First-principles data

crystal  symmetry  system  method  remark  result
CdInN  P4/nmm  -  revTPSS  -  N(E) within ~0.2 eV of EF 0.152 states/eV per atom
monoclinic Mo7Nb3  C2/m, #12  -  PBEsol  -  N(E) within ~0.2 eV of EF 0.568 states/eV per atom
cubic InFeRuNb  F-43m, #216  -  LDA  -  N(E) within ~0.2 eV of EF 0.281 states/eV per atom; average electron speed at the Fermi level 2.016 10⁵ m/s
hexagonal Ni2CoPdGe2  P-6m2, #187  -  PBEsol  -  N(E) within ~0.2 eV of EF 0.731 states/eV per atom
tetragonal IrSc2Mg  P4/mmm, #123  -  HSE06  -  N(E) within ~0.2 eV of EF 0.339 states/eV per atom; average electron speed at the Fermi level 6.918 10⁵ m/s
orthorhombic ScLuSi2  Amm2, #38  -  r²SCAN+D3(BJ)  -  N(E) within ~0.2 eV of EF 0.451 states/eV per atom; average electron speed at the Fermi level 5.002 10⁵ m/s
rhombohedral Au5Ag2  R-3m, #166  -  HSE06  -  N(E) within ~0.2 eV of EF 0.237 states/eV per atom
IrPd5  C2/m  on the lattice of IrNi5  optB88-vdW  -  N(E) within ~0.2 eV of EF 1.157 states/eV per atom
hexagonal Mg3Au2Y3  P-62m, #189  -  r²SCAN  -  N(E) within ~0.2 eV of EF 0.824 states/eV per atom
cubic NiNb7  Im-3m, #229  -  HSE06  -  N(E) within ~0.2 eV of EF 0.760 states/eV per atom; shear modulus (VRH average) 52.62 GPa; VRH Young's modulus 144.3 GPa; C11 305.9 GPa; C12 126.8 GPa; C44 36.31 GPa
trigonal Ge2S3Te  P3m1, #156  at the lattice parameters of Sn2S3Te  SCAN  -  N(E) within ~0.2 eV of EF 0.306 states/eV per atom
CrAg5P  P4/mmm  -  r²SCAN  not the ground state  N(E) within ~0.2 eV of EF 0.338 states/eV per atom; electron spin polarization in an energy window around EF 23.45 %; largest local spin magnetic moment μ_spin 3.730 μB
tetragonal Mo4Ti  I4/m, #87  -  LDA  -  N(E) within ~0.2 eV of EF 0.596 states/eV per atom
monoclinic PdGeTe4  P2/m, #10  -  rev-vdW-DF2  -  N(E) within ~0.2 eV of EF 0.550 states/eV per atom
tetragonal Cr4Ta3  I4/mmm, #139  at the lattice parameters of Ta3Nb4  MVS  doubtful: the result may owe much to the strain of another method's geometry  N(E) within ~0.2 eV of EF 1.429 states/eV per atom
monoclinic Ni4AuCo3  Cm, #8  -  optPBE-vdW  -  N(E) within ~0.2 eV of EF 1.226 states/eV per atom; electron spin polarization in an energy window around EF -74.36 %; largest local spin magnetic moment μ_spin 1.713 μB
orthorhombic Ru3Ti  Imm2, #44  -  PBEsol  -  N(E) within ~0.2 eV of EF 0.963 states/eV per atom; average electron speed at the Fermi level 3.680 10⁵ m/s
ScCo2  Fd-3m  -  optB86b-vdW  -  N(E) within ~0.2 eV of EF 1.232 states/eV per atom; electron spin polarization in an energy window around EF -11.39 %; largest local spin magnetic moment μ_spin 0.078 μB
trigonal TiTa2Si2C5  P3m1, #156  pressurized to 20 GPa  r²SCAN  -  N(E) within ~0.2 eV of EF 0.329 states/eV per atom
Pt2PbGa2  P63/mmc  on the lattice of Pt2PbSi2  HSE06  -  N(E) within ~0.2 eV of EF 0.281 states/eV per atom
monoclinic Mo2Sr2CP2  C2/m, #12  (100) plane strained biaxially by +2%  r²SCAN  -  N(E) within ~0.2 eV of EF 0.678 states/eV per atom; strain energy 5.476 meV/atom; average in-plane stress (tensile positive) 2.155 GPa
PtCo2PdNi4  Pmmm  +1% uniaxial strain along [100], other dimensions held  PBEsol  -  N(E) within ~0.2 eV of EF 1.463 states/eV per atom; electron spin polarization in an energy window around EF -76.81 %; largest local spin magnetic moment μ_spin 1.796 μB; strain energy 1.059 meV/atom; uniaxial stress σ (positive in tension) 3.054 GPa
T′-lanthanum cuprate  I4/mmm, #139  +1.2% [100]/[001] shear strain  LDA  -  N(E) within ~0.2 eV of EF 0.168 states/eV per atom; strain energy 0.326 meV/atom; shear stress σs 0.627 GPa
tetragonal CoHf4Zr  P4/mmm, #123  uniaxially strained by +2.4% along [001], zero transverse strain  LDA  -  N(E) within ~0.2 eV of EF 1.126 states/eV per atom